## bulk diffusion of Th in Ir
RPBE results
remark: the same calculation in r2SCAN missed its lab check
Th_Ir–V_Ir pair migration barrier: 2.36 eV